Relaxed structures from a DFT study of Co(CO)2(NO) adsorbed on Co(0001)

They can include metastable forms and reference structures, such as a clean host or a free molecule. Learned potentials proposed many of the starting structures, and made any amorphous part.

A slab (C2Co65NO3, net moment 102.3 μB), relaxed in rev-vdW-DF2 with the first 32 atoms held:
71
Lattice="9.913 0 0 -4.9565 8.5849 0 0 0 25" pbc="T T F"
Co 0 1.431 6
Co 2.478 1.431 6
Co 4.957 1.431 6
Co 7.435 1.431 6
Co -1.239 3.577 6
Co 1.239 3.577 6
Co 3.717 3.577 6
Co 6.196 3.577 6
Co -2.478 5.723 6
Co 0 5.723 6
Co 2.478 5.723 6
Co 4.957 5.723 6
Co -3.717 7.87 6
Co -1.239 7.87 6
Co 1.239 7.87 6
Co 3.717 7.87 6
Co 1.239 0.715 8.001
Co 3.717 0.715 8.001
Co 6.196 0.715 8.001
Co 8.674 0.715 8.001
Co 0 2.862 8.001
Co 2.478 2.862 8.001
Co 4.957 2.862 8.001
Co 7.435 2.862 8.001
Co -1.239 5.008 8.001
Co 1.239 5.008 8.001
Co 3.717 5.008 8.001
Co 6.196 5.008 8.001
Co -2.478 7.154 8.001
Co 0 7.154 8.001
Co 2.478 7.154 8.001
Co 4.957 7.154 8.001
Co 2.487 1.425 10.035
Co 4.952 1.427 10.015
Co 7.442 1.425 10.035
Co -1.231 3.565 10.032
Co 1.246 3.572 10.039
Co 3.71 3.585 10.031
Co 6.205 3.576 10.015
Co -2.473 5.722 10.031
Co 0.002 5.713 10.013
Co 2.478 5.714 10.023
Co 4.955 5.717 10.029
Co -3.716 7.867 10.035
Co -1.236 7.864 10.042
Co 1.243 7.864 10.025
Co 3.721 7.875 10.047
Co -0.005 1.423 10.052
Co 1.236 0.722 11.968
Co 6.162 0.7 12.015
Co 0.03 2.874 11.972
Co 2.473 2.854 12.037
Co 4.957 2.878 11.957
Co 7.432 2.892 12.013
Co -1.24 4.999 11.959
Co 1.222 5.018 11.966
Co 6.207 5.015 11.954
Co 0.008 7.128 12.013
Co 2.484 7.11 11.951
Co -2.491 7.156 11.989
Co 4.952 7.155 11.967
Co 3.706 0.7 12.056
Co 8.683 0.698 12.097
Co 3.719 5.033 12.055
N 7.367 1.453 13.192
C 3.783 3.622 13.283
C -0.438 8.178 13.433
Co 4.927 1.678 14.109
O 6.942 1.557 14.398
O 3.935 3.315 14.491
O -0.366 8.317 14.652
